DFT results

Task: estimate the PBEsol result for Mg₂Pd₉Zn (space group P3̄m1, no. 164).
Answer: longitudinal speed of sound in a polycrystal 4.676 km/s, transverse speed of sound in a polycrystal 2.103 km/s and elastic Debye temperature 288.6 K